First-principles data

| Crystal | Symmetry | Method | Result |
|---|---|---|---|
| Ca2Ni(CN2)N | Pmmm, no. 47 | r²SCAN+rVV10 | net transport spin polarization along the majority-spin direction 0.0 %; v_F (rms) 5.25 10⁵ m/s; minimum plasma energy ħω_p over all directions 0.31 eV; ρλ 26.1 10⁻¹⁶ Ω m²; ρ_0λ along the optimal transport axis 9.2 10⁻¹⁶ Ω m²; highest plasma frequency ω_p in any direction 5.29 eV |
| Mn3GaN | Pm-3m | r²SCAN | net transport spin polarization along the majority-spin direction 16 %; minimum plasma energy ħω_p over all directions 4.47 eV; maximum directional plasma frequency ω_p,max 4.47 eV; ρλ 11.4 10⁻¹⁶ Ω m²; ρ_0λ along the optimal transport axis 11.4 10⁻¹⁶ Ω m²; resistivity–mean free path product along the least favorable axis 11.4 10⁻¹⁶ Ω m² |